First-principles data

HgC4N2H4Br2 (C2/m), valence-band holes; HSE06+SOC; peak thermoelectric power factor per relaxation time at 300 K: 20 ×10¹⁰ W/(m K² s); peak thermoelectric power factor per relaxation time at 600 K: 31 ×10¹⁰ W/(m K² s); peak thermoelectric power factor per relaxation time at 900 K: 38 ×10¹⁰ W/(m K² s)
MgAlO(PO4) (P21/c), holes; r2SCAN+SOC (remark: The holes are so heavy that they may hop rather than move in bands, which the calculation assumes); thermopower at 600 K for a doping level of 1e+18 cm⁻³: 801 μV K⁻¹; thermopower at 600 K for a doping level of 1e+19 cm⁻³: 602 μV K⁻¹; thermopower at 600 K for a doping level of 1e+20 cm⁻³: 404 μV K⁻¹; thermopower at 600 K for a doping level of 1e+21 cm⁻³: 207 μV K⁻¹
Au2MgO4 (I41/a); r2SCAN+SOC; intrinsic σ/τ along the a axis at 900 K: 0.00068 ×10¹⁸ per Ω m s; ratio of c-axis electrical conductivity to relaxation time at 900 K without doping: 0.00015 ×10¹⁸ per Ω m s
Cu4MgY (F-43m); DFT-r2SCAN; superconducting transition temperature for μ* = 0.10: 0.00 K; superconducting transition temperature for μ* = 0.16: 0.00 K